At the SCAN level, A15 PtTi3 shows a D(E) averaged from about 0.4 eV below to about 0.4 eV above EF of 1.058 states/eV per atom.